Task: estimate the r2SCAN+U result for copper niobate (space group I222, no. 23).
Answer: maximum magnetic moment on an individual atom 0.70 μB, volume magnetization μ0M 0.00 T and ferromagnetic stabilization energy relative to the lowest competing magnetic order -4 meV per magnetic atom

Task: estimate the r2SCAN meta-GGA result for ZrIrIn (space group P-62m, no. 189) (remark: the magnetic order is undecided).
Answer: maximum magnetic moment on an individual atom 0.23 μB, volume magnetization μ0M 0.02 T, Fermi-level spin polarization magnitude 23 % and ferromagnetic stabilization energy relative to the lowest competing magnetic order 1 meV per magnetic atom